Calculated properties

Formula & Space group & Case & Theory & Remark & Result \\
\hline
amorphous indium gallium zinc oxide with an atomic ratio of In:Ga:Zn = 3:2:1 & - & O atom (bonded to 1 In, 2 Ga and 1 Zn; 2.64 Å from the defect) at an O vacancy (charge 0; the missing O was bonded to 2 In, 1 Ga and 1 Zn; nearest metals In at 1.7 Å, Ga at 1.8 Å, Zn at 2.2 Å, In at 2.4 Å and In at 3.4 Å) & HSE06 on r2SCAN geometries & such values missed their lab check; a learned potential made the glass & C_Q(¹⁷O) 1.97 MHz \\
Si₀.₅Ge₀.₅(100) with each Si–Ge dimer capped by OH at Si and H at Ge, alternating sides along the row & - & etch step (*GeH)(*Si)2Si(OH) + HF(g) + HF(g) → (*GeH)(*Si)SiF(OH) + *SiH + HF(g) (HF breaking the Si-Si back bond, with a second HF as the proton's relay), reacting Si initially bonded to O (1.66 Å), Si (2.35 Å), Si (2.36 Å) and Ge (2.47 Å), breaking the 2.35 Å bond, cell area 1.22 nm² & RPBE//r2SCAN+rVV10 & not checked against measurements; a better way to the gas may need less; one random arrangement of the alloy & energy required to desorb the volatile reaction product 0.15 eV \\
amorphous SiO₂ with 4.1 OH groups/nm² & - & surface O atom (bonded to Si, and to Ge of the adsorbate; 0.7 Å below the adsorbate-free surface's top heavy atom; one of 2 alike) beside the adsorbed product of the step O-H* + O-GeF3* → (O)2GeF2* + HF (earlier: GeF4 binds at O-H and loses F as HF), adsorption density 0.69 nm⁻² & r2SCAN ΔSCF on r2SCAN+rVV10 geometries & its lab check passed, but had no case like this; one small patch, and a learned potential made the glass; the surface is metastable, as it has a lower form; the product may have lower forms & O 1s BE (vs. E_vac of the adsorbate-free surface, one-point calibration to experiment) 538.57 eV; O 1s CLS relative to the substrate component 0.37 eV; initial-state contribution to the O 1s core-level shift relative to the substrate peak 0.37 eV; O 1s final-state shift vs. the substrate line 0.00 eV \\
InMe3 adsorbed on hydroxylated α-Al2O3(1-102), with 4.1 terminal OH and 4.1 bridging OH per nm² & - & undissociated, 0.82 molecules/nm² & ωB97M-V//r2SCAN+rVV10 & not checked against measurements & ΔE_ads (negative means binding) -1.36 eV \\
hydroxylated monoclinic HfO2(-111), with 2.3 terminal OH and 2.3 bridging OH per nm² & - & O atom (bonded to S, and to Hf of the surface; one of 2 alike) of intact adsorbed SO2, coverage 0.76 per nm² & HSE06 ΔSCF on r2SCAN+rVV10 geometries & its lab check passed, but had no case like this & O 1s BE (vs. E_vac of the adsorbate-free surface, one-point calibration to experiment) 536.78 eV; O 1s CLS relative to the substrate component 1.59 eV \\
layered hexagonal AlN with Hf donors on 6.25% of the cation sublattice and compensating metal-site vacancies on 2.08% of it, flat layers imposed & - & -1% biaxial strain relative to the wurtzite phase's (0001) plane, one Al₄₄Hf₃N₄₈ SQS cell & r2SCAN+rVV10 & - & cell volume per cation 19.02 Å³; axial ratio c/a 1.465; half the trace of the in-plane stress tensor (tensile positive) -35.6 GPa \\
zinc-blende BN & - & interstitial B (Bᵢ), total spin moment of 0 μB in the +3 charge state and 1 μB in the +2 charge state & hybrid DFT (HSE06) & one charge is never the lowest (negative U); such energies were too low in their lab check & vertical photoionization energy for electron emission from charge state +2 4.97 eV; vertical optical emission energy, defect to valence band, charge +2 before capture 0.82 eV \\
diamond cubic Si & Fd-3m & C on Si's site next to interstitial Cl, net spin 0 μB at charge +1 and 1 μB at charge 0 & HSE06 + one-dimensional multiphonon theory & from an extrapolated curve; near or past the s-wave limit, so it only shows fast capture; such values missed their lab check badly, and real capture can be far faster & electron-capture cross section of the +1 charge state at 300 K, direct multiphonon process 7.7e-13 cm²; electron-capture cross section of the +1 charge state at 150 K, direct multiphonon process 1.4e-12 cm²; electron-capture cross section of the +1 charge state at 450 K, direct multiphonon process 5.2e-13 cm²; Cn (300 K, direct multiphonon capture, defect charge q = +1 before capture) 1.6e-05 cm³/s; apparent activation energy for thermally activated electron capture, from σn(T) near 300 K, capture at charge +1 -0.02 eV \\
gaseous PMe2(NEtMe) & - & name: (ethylmethylamino)dimethylphosphine & G0W0@ωB97X-D3(BJ)//ωB97X-D3(BJ) & not checked against measurements & binding energy of occupied level 16, counted from the highest, with levels of like energy grouped 22.1 eV; binding energy of occupied level 17, counted from the highest, with levels of like energy grouped 23.4 eV; binding energy of occupied level 18, counted from the highest, with levels of like energy grouped 24.0 eV; binding energy of occupied level 19, counted from the highest, with levels of like energy grouped 28.0 eV \\
WSi2 & I4/mmm & interstitial C, most stable site, C taken from diamond & r2SCAN+rVV10 on rescaled r2SCAN geometries & not checked against measurements & solution energy E_sol excluding zero-point energy 4.79 eV \\
4H-SiC & P63mc & Ti on Si's site next to interstitial N, 4H polytype, charge 0, spin 1/2, on the quasi-cubic site of Si, about Cs symmetry, nucleus: C with 4 Si at 1.85 to 1.90 Å, 2.56 Å from the atom with the most spin, mean of 2 alike & DD-PBE0 on HSE06 geometries & - & A_iso(¹³C) 18.8 MHz; anisotropic ¹³C HFC A_aniso (A∥ = A_iso + 2A_aniso) 3.74 MHz; local spin population from Voronoi analysis 0.033 electrons \\
amorphous In-Ga-Zn oxide (In:Ga:Zn = 5:1:3) & - & Zn atom (bonded to 5 O at 2.00 to 2.17 Å), defect-free, quenched sample 5 & HSE06 on r2SCAN geometries & such values missed their lab check; a learned potential made the glass & ⁶⁷Zn C_Q -21.7 MHz \\
gaseous Co(CO)2(NO)(OH2) & - & name: aquadicarbonyl(nitrosyl)cobalt & r2SCAN-D4//ωB97X-D3(BJ) & not checked against measurements; an electronic state is unsure & anion VDE (anion is a weakly bound complex of fragments) 2.61 eV \\
amorphous Ga-Zn-O with Ga:Zn = 2:1 & - & Zn atom (neighbours O at 1.93, 1.96, 2.00 and 2.02 Å; nearest metal Ga at 3.18 Å; 4.7 Å from the defect) at an O vacancy holding one H (charge 0; as H on metal; the missing O was bonded to 2 Ga and 1 Zn; nearest metals Zn at 1.7 Å, Ga at 2.1 Å, Ga at 2.5 Å, Ga at 3.0 Å and Ga at 3.2 Å) & LAK on r2SCAN geometries & a learned potential made the glass; it may ionize in a larger cell; this form is never the stable one in HSE06 & s-like net spin within the atom's PAW radius 0.003 electrons; on-site p spin magnetisation within the PAW radius 0.001 electrons; atomic d spin population ρd within the PAW radius 0.001 electrons \\
amorphous GeS2 & - & one NH3 molecule, at one cell's bottleneck, centred 2.23 Å from the nearest atom of the undisturbed glass, closest contact N to Ge 2.23 Å, at the transition state & r2SCAN+rVV10 & a learned potential made the glass; a lower path may be missing & ω_harm of the guest (7th highest mode, fixed host) 640 cm⁻¹; ω_harm of the guest (8th highest mode, fixed host) 590 cm⁻¹; ω_harm of the guest (9th highest mode, fixed host) 300 cm⁻¹; ω_harm of the guest (10th highest mode, fixed host) 180 cm⁻¹; ω_harm of the guest (11th highest mode, fixed host) 160 cm⁻¹ \\
Ni & Fm-3m & in tension along [100], other stresses relaxed & DFT (r2SCAN) & - & true stress at 1% tensile strain 1.96 GPa; true stress at 2.5% tensile strain 4.94 GPa; true stress at 5% tensile strain 10.2 GPa; true stress at 7.5% tensile strain 15.2 GPa; true stress at 10% tensile strain 20.0 GPa; true stress at 12.5% tensile strain 24.4 GPa \\
the aqueous oxidation of the Si-Si bond of SiH(OSiH3)(SiH3)-SiH3 (a cluster model of silicon's native oxide) by H2O2 with HF & - & 3 further explicit waters, etchant at 1 mol/L, its parts already together, multistep oxidation & PBE0-D3(BJ)/SMD//B3LYP-D4 & this method missed its lab check & free energy of the pre-reaction complex with respect to the isolated reactants at 25 °C 28.3 kJ mol⁻¹; Gibbs free energy of the intermediate (adduct) relative to the separated reactants at 25 °C 73.8 kJ mol⁻¹; relative Gibbs energy of TS2 at 25 °C (forming Si–O, breaking Si–Si and O–O, 2 H transfers, separated reactants = 0) 93.8 kJ mol⁻¹; ΔGPC relative to isolated reactants (T = 25 °C) -482.6 kJ mol⁻¹ \\
tetragonal HfO₄Si & I4₁/amd & P–Ti defect pair (P_{Si}–Ti_{Hf}), charge 0, spin 1/2, about C2v symmetry, nucleus: Hf with 8 O at 2.11 to 2.27 Å, 3.71 Å from the atom with the most spin, mean of 2 alike & r2SCAN on HSE06 geometries & hardly checked against measurements for such a metal; the isotropic part lacks core polarization & Hf-177 isotropic HFCC 3.37 MHz; axial part (A∥ − A_iso)/2 of the ¹⁷⁷Hf hyperfine tensor 0.32 MHz \\
pristine (110) facet of Nb & - & ordered monolayer of the amine C8H19N (R-NH2 → RNH2*, R = octyl), 5.21 × 10¹⁴ molecules/cm², 2 per cell & BEEF-vdW on rev-vdW-DF2 geometries & not checked against measurements & energy of reaction per attached molecule starting from the unfunctionalised substrate and the gas (negative if downhill) -1.02 eV; bare-substrate work function 4.68 eV \\
amorphous In-Ga-O with In:Ga = 1:5 & - & O atom (bonded to 1 In and 2 Ga; 3.91 Å from the defect) at interstitial H (charge -1; as a hydroxyl; nearest metals Ga at 2.2 Å, Ga at 2.3 Å, In at 2.7 Å, Ga at 3.3 Å and Ga at 3.6 Å) & DFT (r2SCAN) & not checked against measurements; a learned potential made the glass; the structure isn't a minimum in HSE06; it may ionize in a larger cell; metals trap two of the electrons, and in HSE06 such forms are almost never as stable as charge +1; without the cell's charged background, about 0.2 eV higher per unit of positive charge; with the core hole its sign may differ & initial-state contribution to the O 1s binding energy shift from the average over O atoms in the defect-free film 0.07 eV; initial-state ΔBE(O 1s) vs. the same atom without the defect -0.12 eV \\
the reaction Ta(CH3OH)(CH3O)3(NH2)* → Ta(CH3O)3(NH2)* + CH3OH* on N-terminated ε-TaN(10-11) & - & - & harmonic transition-state theory on r2SCAN+rVV10//rev-vdW-DF2 & the same calculation in rev-vdW-DF2 missed its lab check on barriers & log10 k_fwd (s⁻¹) at 200 °C 9.0; log10 k_fwd (s⁻¹) at 300 °C 9.8; log10 k_fwd (s⁻¹) at 400 °C 10.4; log10(k_rev/s⁻¹) at 300 °C, per site at unit coverages 0.5 \\
H2O adsorbed on Mo(321) precovered with 3.6 N(CH3)2 per nm² & - & 1.11 nm² cell & rev-vdW-DF2 & this method missed its lab check on clean surfaces & binding energy to the surface (negative if bound) -0.52 eV; adsorption energy relative to that on the clean surface (positive = destabilized) 0.33 eV \\
dissociation of adsorbed SiHF into adsorbed SiF and H on Ni/Si-terminated NiSi(010) (b < a < c setting) & - & - & RPBE//rev-vdW-DF2 & not checked against measurements & reaction energy at infinite separation of the adsorbed species -0.31 eV \\
Zn2SnO4 & P4122 & Se on O's site, on the 8d site with 3 Zn + 1 Sn neighbours at a mean 2.04 Å & G0W0@r2SCAN + r2SCAN relaxation energies & the host's gap may be too narrow; not converged with the cell's size; not checked against measurements & trap level Et − Ev (2+/1+) 1.46 eV; trap level Et − Ev (1+/0) 1.53 eV \\
bare TiN(100) & - & one impact of a neutral 25 eV F atom, incident along the normal, on a line that passes 1.08 Å from N at the top and 1.12 Å from Ti 0.2 Å below the top, slab at 0 K, depths below the host's highest atom, negative above it & r2SCAN molecular dynamics & one trajectory, not a mean & distance from the projectile to the nearest atom at 0.5 fs 2.92 Å; distance from the projectile to the nearest atom at 4.3 fs 2.35 Å; distance from the projectile to the nearest atom at 8 fs 1.85 Å; distance from the projectile to the nearest atom at 11.9 fs 1.46 Å; distance from the projectile to the nearest atom at 14.8 fs 1.30 Å; distance from the projectile to the nearest atom at 18.8 fs 1.54 Å \\
CH₂CHCHCCH₂ on the (001) face of Al/Cu-terminated η2-CuAl in the b < c < a setting & - & - & detailed balance with unit sticking on optB88-vdW//rev-vdW-DF2 & the same calculation in rev-vdW-DF2 missed its lab check on binding energies & log10(k_des/s⁻¹) at 200 °C -8.7; log10(k_des/s⁻¹) at 300 °C -3.8; log10(k_des/s⁻¹) at 400 °C -0.4 \\
InAlP2 & P-4m2 & Gd on Al's site & r2SCAN with HSE06 band edges & - & only stable charge state 0.00 e \\
hexagonal NV & P-6m2 & vacancy-assisted Cr migration, substituting for V, as a complex with a vacant V site & DFT (r2SCAN) & - & net atomic charge of Cr from Bader analysis, lowest-energy state 1.27 e; local magnetic moment on Cr in the most stable configuration 0 μB; relaxation volume Ω_rel of the lowest-energy state -3.4 Å³; minimum Cr-N distance in the ground state 1.97 Å \\
OH-terminated anatase TiO₂(001) (4.7 terminal OH nm⁻²) & - & O atom (in C6H18N3O3Ti; bonded to O and C, and to Ti of the surface) of the adsorbed product of the step O-Ti(NMe2)3* + O3 → O-Ti(NMe2)2(NMeCH2-OOOH)* (earlier: Ti(NMe2)4 binds at O-H and loses NMe2 as HNMe2), adsorption density 0.78 nm⁻² & r2SCAN on r2SCAN+rVV10 geometries & the real surface's full reconstruction is left out; the product may have lower forms & Bader effective charge of oxygen in the ground state -0.58 e \\
diamond-cubic Ge & Fd-3m & interstitial B, charge -1, no free-carrier scattering, 1e20 defects/cm³ & PBEsol (partly with r2SCAN force constants) + T-matrix and Boltzmann transport & the same calculation in r2SCAN missed its lab check on dopants that give free carriers; rough, as its electronic state depends on the k-points; the host's gap nearly or wholly closes in this functional; sensitive to a small gap between the defect's levels & relative decrease in lattice thermal conductivity κL at 300 K 49 %; defect contribution to the thermal resistivity at 300 K 19 m K/kW \\
elementary step NH₃(ads) + Br(ads) → NH₂(ads) + HBr(ads) on D023-ZrAl₃(110) (Al termination) & - & - & rev-vdW-DF2 & this method missed its lab check & activation barrier from reactants adsorbed at infinite separation 1.59 eV \\
intermediate in the aqueous cleavage of the Si-O bond of Si(CH2CH2CF3)(CH3)2-OSiH3 (a cluster model of a silylated oxide or low-k film) by F⁻ & - & 3 further explicit waters, etchant at 1 mol/L, associative path; at this point: adduct & ωB97M-V/SMD//B3LYP-D4 & - & Wiberg bond order between the central Si and the leaving O 0.48; IAO-derived charge of the silicon center 1.55 e; IAO partial charge of the leaving oxygen atom -1.02 e; Si–F Wiberg index for the newly created bond 0.32 \\